Calculated properties

In2SnC [P63/mmc]; DFT-r2SCAN; volume 19.9 Å³ per atom